First-principles data

Within HSE, W_Ga in wurtzite GaN (P63mc, #186) (charge +1, spin 1, about C3v symmetry, nucleus: Ga with 4 N at 1.93 to 1.99 Å, 3.16 Å from the atom with the most spin, mean of 3 alike) (remark: the isotropic part lacks core polarization) is found to have an A_iso(⁶⁹Ga) of 64.3 MHz and a b(⁶⁹Ga) (axial hf term, A∥ = a + 2b) of 2.77 MHz.
The (Cl_O + Be_Ga) complex in beta-Ga2O3 (charge +1, spin 1/2, on the Ga site with 4 O at a mean 1.84 Å and the O site with 3 Ga at a mean 1.91 Å, about C1 symmetry, nucleus: Ga with 4 O at 1.82 to 1.88 Å, 3.27 Å from the atom with the most spin) was studied in HSE (remark: the isotropic part lacks core polarization), where its A_iso(⁶⁹Ga) equals -35.1 MHz and its b(⁶⁹Ga) (axial hf term, A∥ = a + 2b) equals 0.54 MHz.
Within HSE, the (Si_Ga + O_As) complex in ZB GaAs (charge +1, spin 1/2, about C1 symmetry, nucleus: Ga with 3 As at 2.40 to 2.42 Å, 4.14 Å from the atom with the most spin) (remark: this charge is never the stable one; the isotropic part lacks core polarization) is found to have an A_iso(⁶⁹Ga) of 38.0 MHz and a b(⁶⁹Ga) (axial hf term, A∥ = a + 2b) of 15.0 MHz.